Calculated properties

RPBE//rev-vdW-DF2 gives CH3CH2OH adsorbed on Ru(0001) precovered with 1.3 cod per nm² (1.59 nm² cell, cod: 1,5-cyclooctadiene) (remark: the same calculation in rev-vdW-DF2 missed its lab check on clean surfaces; the clean surface's cell may differ in width; it binds differently on the clean surface) a ΔΔE_ads vs. clean surface (positive = weaker binding) of 0.20 eV.